compound & system & method & remark & shortest bond from adsorbate Ir to surface B [Å] & shortest bond from adsorbate O to surface B [Å] & shortest bond from adsorbate C to surface B [Å] & longest Ir-C bond length within the adsorbate [Å] & longest C-O bond length within the adsorbate [Å] & Ir-O bond length within the adsorbate [Å] \\
\hline
Ir(hfac)(CO)2 adsorbed on Ir(111) precovered with 23.0 B per nm² & 1.61 nm² cell, hfac: hexafluoroacetylacetonate & rev-vdW-DF2 & the surface itself rearranges; the layer rearranges into a higher form than its reference, and a lower one may exist; the layer has a lower arrangement that the search missed; the search may have missed a lower arrangement of the layer & 2.12 & 1.38 & 1.59 & 2.23 & 1.45 & 2.13 \\